compound & case & method & computed electronic band gap [eV] \\
\hline
2H-cuprous aluminate & +2.4% uniaxial strain along [11-20], other dimensions held & PBEsol & 1.83 \\